DFT results

clean Si(001)-(2×1) surface, reaction SiH2Cl2(g) → SiHCl2* + H* (dissociative adsorption) at neighbouring atoms of two dimers in one row (bare Si and bare Si), 2.36 nm² simulation cell / r²SCAN+rVV10 / change in activation energy on including ZPE, with the adsorbed state as the initial state -0.04 eV / ΔZPE of the transition state relative to the separated reactants -0.04 eV / ZPE correction to the adsorption energy of the unreacted adsorbed state 0.00 eV
a-Si3N4 with 4.3 NH2/nm² and 4.3 NH/nm², O atom (in C9H10O2Ru; bonded to C) of reacted RuCpEt(CO)2 (inserted into a surface Si-N bond), at a coverage of 0.86/nm² / HSE06 ΔSCF on r²SCAN+rVV10 geometries (remark: not checked against measurements; one small patch, and a learned potential made the glass; the surface is metastable, as it has a lower form; other products may be lower) / core-level O 1s binding-energy shift (relative to O bonded to C in gaseous RuCpEt(CO)2) -2.56 eV
bilayer of MoSSe (S-Mo-Se from the bottom) in AbA CbC stacking, site order: bottom to top, uppercase = anion / rev-vdW-DF2 with spin-orbit coupling (remark: not checked against measurements) / VB edge position at Γ relative to E_vac on the upper side -4.756 eV / layer-projected weight of the valence band maximum (VBM) on layer 1 from the bottom 78 % / layer-projected weight of the valence band maximum (VBM) on layer 2 from the bottom 22 % / K-point conduction-band minimum (CBM) measured from the upper-surface vacuum level -3.858 eV / proportion of the conduction-band-edge state localised in layer 1 from the bottom 0.00 % / proportion of the conduction-band-edge state localised in layer 2 from the bottom 100 %
wurtzite AlN co-doped with Mg (16.7% of cation sites) and Si (16.7% of cation sites), 0 GPa, Al32Mg8Si8N48 quasirandom supercell, single configuration / r2SCAN meta-GGA (remark: not checked against measurements) / a-axis lattice constant 3.120 Å / lattice constant c 4.991 Å
gaseous SiClBr, name: bromochlorosilylene / PBE0-D3(BJ)//ωB97X-D3(BJ) / vertical ionisation energy (VIE) 9.70 eV / adiabatic ionization energy (AIE) 9.27 eV
gaseous SiCl3(NHtBu), name: (tert-butylamino)trichlorosilane / ωB97X-D3(BJ) / Si–Cl distance (center to ligand) 2.042 Å / d(Si–N) 1.680 Å / smallest Cl–Si–Cl bond angle 105 deg / largest Cl–Si–Cl bond angle 108 deg / smallest angle between Si–Cl and Si–N bonds at the same Si atom 106 deg / largest ∠Cl–Si–N 114 deg
gaseous CF3NO, name: trifluoronitrosomethane / ωB97M-V//ωB97X-D3(BJ) / energy change of the cation on relaxation from the neutral geometry -1.09 eV / anion energy change on optimisation from the neutral molecule's geometry -0.90 eV
amorphous mixed oxide of indium, gallium and zinc in the atomic proportions 3:1:2, Zn atom (neighbours O at 1.91, 1.94, 2.00 and 2.04 Å; nearest metal In at 3.05 Å; 4.03 Å from the defect) at interstitial H (charge 0; as H on metal; nearest metals Zn at 1.9 Å, In at 2.1 Å, In at 2.4 Å, Zn at 2.8 Å and In at 3.3 Å) / r2SCAN meta-GGA (remark: a learned potential made the glass; the structure isn't a minimum in HSE06; the isotropic part lacks core polarization; this form is never the stable one in HSE06) / a_iso(⁶⁷Zn) -4.6 MHz / principal ⁶⁷Zn hyperfine coupling constant of smallest magnitude -0.8 MHz / principal ⁶⁷Zn HFCC (middle in magnitude) -5.2 MHz / ⁶⁷Zn hyperfine tensor eigenvalue of greatest magnitude -7.7 MHz
titanium nitride (TiN), Pd–vacancy pair moving on the Ti sublattice, path: the lowest for long-range travel / r2SCAN meta-GGA (remark: a rival form or path lies close; not checked against measurements) / lowest eigenvalue of the saddle-point elastic dipole tensor relative to the orientation-averaged ground state (positive for lattice expansion) -0.8 eV / intermediate principal value of the saddle-point elastic dipole tensor relative to the orientation-averaged ground state (positive = expansive) 8.6 eV / maximum eigenvalue of the elastic dipole difference P_saddle − ⟨P_gs⟩, with ⟨ ⟩ the average over orientations (positive = expansive) 18.6 eV
bare RuAl(110), N atom (bonded to 2 H and C, and to Ru of the surface) of intact adsorbed aniline, coverage 1.00 per nm² / RPBE ΔSCF on r²SCAN+rVV10 geometries (remark: its lab check passed, but had no case like this) / nitrogen 1s electron binding energy below the Fermi level after calibration against a single experimental peak 400.41 eV
orthorhombic Ti3B4 (space group Immm, no. 71), structure optimized with r2SCAN, axes chosen so that c > b > a / DFT (PBEsol) / Fermi velocity averaged over the Fermi surface 4.41 ×10⁵ m/s
amorphous InGaZnO4, O atom (bonded to 2 Ga and 1 Zn; to 2 Ga and 2 Zn without the defect; 2.74 Å from the defect) at an O vacancy holding two H (charge 0; as two H on metals; the missing O was bonded to 1 In and 2 Ga; nearest metals Ga at 2.0 Å, Ga at 2.0 Å, In at 2.4 Å, Zn at 2.9 Å and Zn at 3.0 Å) / HSE06 on r²SCAN geometries (remark: such values missed their lab check; a learned potential made the glass) / ¹⁷O quadrupole coupling C_Q (eQV_zz/h) 3.68 MHz
breaking in water of the silicon–oxygen bond of Si(OH)F2-OSiH3, a cluster mimicking SiO2, by NH2OH binding through its own oxygen, 3 additional explicit waters, etchant concentration 1 mol/L, associative mechanism, alternative to the lowest-energy path located / r²SCAN-D4/SMD//B3LYP-D4 (remark: this method missed its lab check) / ΔG‡ at 25 °C (maximum rise in G from the reactants or any prior minimum) 73.7 kJ mol⁻¹
α-aluminum oxide, Fe_Al center, isotropic average, defect density 1e20 cm-3, +2 charge state, 3 unpaired spins, electron-phonon scattering not included / HSE06 (partly with r²SCAN force constants) + T-matrix and Boltzmann transport (remark: the same calculation in r2SCAN missed its lab check on dopants that give free carriers; leaves out scattering by the defect's spin or reorientation) / lattice thermal conductivity at 300 K with defect scattering from the mass difference only 34.6 W/m-K
CH3C* → CH3* + C* on Al-terminated Al3Ti(110) / rev-vdW-DF2 (remark: not checked against measurements) / energy change of the surface reaction, each species adsorbed on its own 0.75 eV
gaseous AlCl(NMe3)⁺, doublet, cation of: chloro(trimethylamine)aluminium / ωB97X-D3(BJ) / d(Al–Cl) 2.063 Å / d(Al–N) 1.994 Å / Cl–Al–N interatomic angle 109 deg
Rh (space group Fm-3m), (132) surface, unreconstructed, vicinal to (111) / RPBE on rescaled PBEsol geometries (remark: not checked against measurements) / specific surface energy 2.19 J/m²
cubic TiRu (space group Pm-3m, no. 221), Mo_Ti center, Δμ_i ≤ 0 and vacancy E_f ≥ 0 as the only bounds on the rich limits, no limits from other compounds / PBEsol on r²SCAN geometries (remark: not checked against measurements) / solution energy of Mo under Ru-rich conditions, relative to bulk Mo 0.45 eV / solution energy of Mo under Ti-rich conditions, relative to bulk Mo 1.96 eV
reaction Mo(N(CH3)2)(NH3)* → Mo(HN(CH3)2)(NH2)* on Mo/N-terminated β-Mo2N(001) / rev-vdW-DF2 (remark: this method puts whole depositions too far uphill) / energy change of the surface reaction, each species adsorbed on its own -0.11 eV
SiMe3(NMe2) adsorbed on α-cristobalite SiO2(101) with 4.9 single silanols per nm², molecular adsorption, coverage 0.61 nm⁻² / RPA+rSE@PBEsol//r²SCAN+rVV10 (remark: not checked against measurements) / E_ads (negative for stable adsorption) -0.96 eV
Pca2₁ HfO2 with Y on 3.12% and Nb on 3.12% of the cation sites, 0 GPa, one Hf30YNbO64 quasirandom supercell, lowest of the unconstrained ferroelectric switching paths found, 32 formula units / r²SCAN+rVV10 (remark: not checked against measurements) / energy barrier for polarization reversal 58.0 meV per formula unit
monoclinic ZrO2, space group P21/c, doped with samarium (12.5% of cation sites) and containing 3.12% compensating oxygen vacancies, 0 GPa, Zr28Sm4O62 quasirandom supercell, single configuration / HSE06 on r²SCAN+rVV10 geometries (remark: not checked against measurements; a more distorted form of the stress-free polar phase is lower) / total energy difference with respect to the polar Pca2_1 polymorph -44.8 meV per formula unit
dissociative electron capture by gaseous SiH2FCl to give SiH2F⁻ and atomic chlorine / r²SCAN-D4//ωB97X-D3(BJ) (remark: not checked against measurements) / thermochemical threshold at 0 K 3.48 eV
the gas-phase dissociative electron attachment e⁻ + SeMe(NCO) → Se(NCO)⁻ + CH3 / ωB97M-V//ωB97X-D3(BJ) (remark: not checked against measurements) / thermochemical threshold at 0 K 0.03 eV
clean (010)-oriented α-MoO3 slab, ligand transfer O* + COF2 → O-COF* + F*, which hands F to a top Mo atom (originally bonded to 6 O), in-plane supercell area: 1.29 nm2 / ωB97M-V//r²SCAN+rVV10 (remark: not checked against measurements; the slab may be too thin) / E_ads of the reactant prior to reaction (more negative = stronger binding) -0.29 eV / energy change from the separated reactants to the product 0.40 eV / ΔE_rxn (separated reactants → product, most favourable site found) 0.24 eV
amorphous HfO2 with 6.7 OH/nm², hexamethyldisilazane adsorbed, 1.19 nm² periodic slab model / rev-vdW-DF2//r²SCAN+rVV10 (remark: not checked against measurements; one patch of a glass that a learned potential made) / E_ads of the molecule (negative = bound) -0.93 eV
Ru(0001) with a quarter monolayer of atomic oxygen adsorbed at hcp hollows in a (2×2) arrangement, C atom (bonded to H, C and S, and to O of the surface) of intact adsorbed thiophene, at a coverage of 0.99/nm² / r²SCAN+rVV10 (remark: partly dissociated, with a bond stretched by over 18%; a bond of the surface opens) / bond length d(C-H) 1.10 Å / bond distance R(C–C) 1.51 Å / bond length d(C-S) 2.04 Å / r(C_ads–O_surf) 1.32 Å / height above the topmost non-hydrogen atom of the adsorbate-free surface 1.5 Å
amorphous mixed oxide of indium, gallium and zinc in the atomic proportions 1:1:2, O atom (neighbours Ga at 1.82 Å (which has 4 O), Ga at 1.86 Å (3 O), Zn at 1.97 Å (4 O); 3.42 Å from the defect) at an O vacancy holding one H (charge 0; as H on metal; the missing O was bonded to 2 Ga and 1 Zn; nearest metals Ga at 1.9 Å, Zn at 2.5 Å, Ga at 2.7 Å, Zn at 3.1 Å and Zn at 3.2 Å) / LAK on r²SCAN geometries (remark: a learned potential made the glass; this form is never the stable one in HSE06) / integrated s spin density within the atom's PAW sphere 0.008 electrons / p spin population ρ_p inside the atom's PAW sphere 0.065 electrons
gas-phase dissociation tmeda → CH2NMe2 + CH2NMe2, parent molecule: tetramethylethylenediamine / B2GP-PLYP-D3(BJ)//ωB97X-D3(BJ) (remark: not checked against measurements) / bond dissociation energy at 0 K 2.88 eV
added fluorine atom in amorphous Ta2N, mean of the supercells, without zero-point correction / PBEsol on rescaled r²SCAN geometries (remark: not checked against measurements; a cell of the glass isn't fully settled; a most stable site has a host atom moved to another place, and a lower one may have been missed; a learned potential made the glass) / ΔE_sol per atom from F2(g) at the lowest-energy site -3.60 eV
dissociation of adsorbed CH3OH into adsorbed CH2OH and H on CH2CHCH2-precovered Mo(110) (2.7 CH2CHCH2 per nm²), periodic surface cell of 1.12 square nanometres / harmonic transition-state theory on optB88-vdW//rev-vdW-DF2 (remark: the same calculation in rev-vdW-DF2 missed its lab check on clean surfaces' barriers) / log10 of the forward rate constant in s⁻¹ at 200 °C 5.1 / log10 of the forward rate constant in s⁻¹ at 300 °C 6.4 / log10 of the forward rate constant in s⁻¹ at 400 °C 7.4 / log10(k_rev/s⁻¹) at 300 °C, per site at unit coverages 3.3
orthorhombic Hf0.5Zr0.5O2 MIM structure (W(001) electrodes, O excess of 6.0 atoms/nm²), added O atom (bonded to 6 W at 1.96 to 2.52 Å; 3.0 Å into the electrode from the electrode's outer plane that the polarization points towards) at interstitial O (3.0 Å into the electrode from the electrode's outer plane that the polarization points towards) in a stack / r²SCAN ΔSCF (remark: atoms' shifts narrowly missed their lab check; one small model of the interface; the stack has a lower, rebuilt form) / O 1s CEBE (zero at E_F, scale calibrated to one measured line) 532.38 eV